First-principles data

Within rev-vdW-DF2, Pb2Si3C4Ge (#156) (under biaxial strain of +0.75% in the (0001) plane) is found to have a density of states within about 0.2 eV of the Fermi level of 0.159 states/eV per atom, an energy relative to the unstrained cell of 1.667 meV/atom and a mean in-plane stress, positive in tension of 2.417 GPa. HfTi2CrN4 (#10) (under biaxial strain of +1.6% in the (001) plane) was studied in DFT (LDA), where its density of states within about 0.2 eV of the Fermi level equals 0.442 states/eV per atom, its spin polarisation near the Fermi level equals -14.45 %, its largest spin moment on one atom equals 1.345 μB, its energy relative to the unstrained cell equals 8.069 meV/atom and its mean in-plane stress, positive in tension equals 8.548 GPa. Within DFT (LDA), Sb4P3As (#38) (fixed In4P3As cell) is found to have a density of states within about 0.2 eV of the Fermi level of 0.440 states/eV per atom. zinc-blende TaC was studied in optB88-vdW, where its density of states within about 0.2 eV of the Fermi level equals 0.358 states/eV per atom, its mean Fermi velocity equals 6.909 10⁵ m/s, its shear modulus (Hill average) equals 86.48 GPa, its Young's modulus (Hill average) equals 230.1 GPa, its elastic constant C11 equals 328.2 GPa and its elastic constant C12 equals 175.3 GPa. Measurements on TaC (Fm-3m) find a shear modulus of 221 GPa and a Young's modulus of 550 GPa. Within DFT-PBE, CrScH2 (#47) (-1% strain applied along the [001] axis) is found to have a density of states within about 0.2 eV of the Fermi level of 0.394 states/eV per atom, a mean Fermi velocity of 3.351 10⁵ m/s, a spin polarisation near the Fermi level of -14.64 % and a largest spin moment on one atom of 1.765 μB. Ni2AsSb (#187) was studied in optB88-vdW (remark: doubtful: the cell isn't fully relaxed), where its density of states within about 0.2 eV of the Fermi level equals 0.602 states/eV per atom and its mean Fermi velocity equals 5.445 10⁵ m/s. PdNiGe2 (Pmn21) (-1% uniaxial strain along [001]) was studied in LAK, where its density of states within about 0.2 eV of the Fermi level equals 0.274 states/eV per atom. Sn (#194) was studied in DFT-PBE, where its density of states within about 0.2 eV of the Fermi level equals 0.037 states/eV per atom. Within DFT-r2SCAN, CuO (P42/mmc) (+1% biaxial strain in the (001) plane) is found to have a density of states within about 0.2 eV of the Fermi level of 0.536 states/eV per atom and a mean Fermi velocity of 3.061 10⁵ m/s. K5NI2 (#123) was studied in revPBE (remark: doubtful), where its density of states within about 0.2 eV of the Fermi level equals 0.149 states/eV per atom. Within DFT-PBEsol, Hf2Nb2C3N (R3m) is found to have a density of states within about 0.2 eV of the Fermi level of 0.340 states/eV per atom. In2AgNi3 (#107) was studied in DFT-r2SCAN, where its density of states within about 0.2 eV of the Fermi level equals 0.606 states/eV per atom. AlWN2 (#194) was studied in DFT (LDA), where its density of states within about 0.2 eV of the Fermi level equals 0.316 states/eV per atom. Within DFT-PBE, AlAgCaLi (#216) (P = 10 GPa) is found to have a density of states within about 0.2 eV of the Fermi level of 0.525 states/eV per atom and a mean Fermi velocity of 4.715 10⁵ m/s. Sn2Cu3Ag3 (#25) ([010], [001] shear strain component = +4.5%) was studied in DFT-PBE, where its density of states within about 0.2 eV of the Fermi level equals 0.284 states/eV per atom, its energy relative to the unstrained cell equals 2.926 meV/atom and its shear stress equals 1.201 GPa. Within optB88-vdW, cubic ReO3 (P = 5 GPa) (remark: doubtful) is found to have a density of states within about 0.2 eV of the Fermi level of 0.216 states/eV per atom. SnLi4SiAs4 (#38) (fixed Li4SnSiP4 cell) was studied in DFT-PBE, where its density of states within about 0.2 eV of the Fermi level equals 0.220 states/eV per atom. Ga3InTe4 (#156) ((0001) biaxial strain, ε_∥ = +2%, ε_⊥ = 0) was studied in rev-vdW-DF2, where its density of states within about 0.2 eV of the Fermi level equals 0.024 states/eV per atom. Within PBE+D2, ZrS2 (P63/mmc) (remark: doubtful) is found to have a density of states within about 0.2 eV of the Fermi level of 0.170 states/eV per atom. Al2CoIr (#123) was studied in DFT-r2SCAN, where its density of states within about 0.2 eV of the Fermi level equals 0.217 states/eV per atom, its mean Fermi velocity equals 6.229 10⁵ m/s, its spin polarisation near the Fermi level equals 42.34 % and its largest spin moment on one atom equals 0.621 μB. Within DFT-PBEsol, InCuFeCr (#99) (P = 4 GPa) (remark: not the ground state) is found to have a density of states within about 0.2 eV of the Fermi level of 0.924 states/eV per atom, a mean Fermi velocity of 1.910 10⁵ m/s, a spin polarisation near the Fermi level of -15.41 % and a largest spin moment on one atom of 2.583 μB. GaAlNSb (P3m1) was studied in DFT (LDA), where its density of states within about 0.2 eV of the Fermi level equals 0.259 states/eV per atom. Within DFT (LDA), Hf3CN2 (#164) is found to have a density of states within about 0.2 eV of the Fermi level of 0.264 states/eV per atom. Mn2Co3Fe3 (#47) (fixed Fe3Co3Pt2 cell) was studied in DFT-r2SCAN, where its density of states within about 0.2 eV of the Fermi level equals 0.735 states/eV per atom, its spin polarisation near the Fermi level equals -59.46 % and its largest spin moment on one atom equals 3.514 μB. Within DFT-PBE, Sn4C3Ge (P3m1) is found to have a density of states within about 0.2 eV of the Fermi level of 0.237 states/eV per atom. Nb2SrBaO6 (#123) was studied in SCAN (remark: doubtful), where its density of states within about 0.2 eV of the Fermi level equals 0.247 states/eV per atom. AlBAs2 (P-3m1) was studied in PBE+D4, where its density of states within about 0.2 eV of the Fermi level equals 0.338 states/eV per atom. Bi2AlTl (#123) was studied in DFT (LDA), where its density of states within about 0.2 eV of the Fermi level equals 0.476 states/eV per atom. Within vdW-DF-C09, Sn2Au2CuMn3 (#38) is found to have a density of states within about 0.2 eV of the Fermi level of 0.684 states/eV per atom, a spin polarisation near the Fermi level of -20.34 % and a largest spin moment on one atom of 3.149 μB. Within LAK, BiAuH4 (#65) (P = 4 GPa) is found to have a density of states within about 0.2 eV of the Fermi level of 0.219 states/eV per atom. MoTaTiSi6 (#3) was studied in WC, where its density of states within about 0.2 eV of the Fermi level equals 0.327 states/eV per atom. Within DFT-PBEsol, YCe2O3 (#164) (remark: doubtful) is found to have a density of states within about 0.2 eV of the Fermi level of 1.039 states/eV per atom.